We ran r²SCAN on PuAl4 (Imma) and found that its ΔHf is -0.32 eV per atom. Experiment gives PuAl4 (Imma) a formation enthalpy of -34.4 kcal/mol (298 K).
We ran the study of doping limits (r2SCAN, against HSE06's band edges) on monoclinic Sr2MgTeO6 (C2/m) and found that its upper limit of the Fermi level under n-type doping, measured down from the CBM is 0.65 eV, its p-type dopability limit above the valence band edge is 0.84 eV and its lower of the n-type and p-type doping limits is 0.65 eV.